Nb₅Se₄ (space group I4/m), silicon-on-niobium substitution (7-fold site), on 1 of 15 sublattice sites by r2SCAN → D(E) averaged from about 0.4 eV below to about 0.4 eV above E_F 0.490 states/eV per atom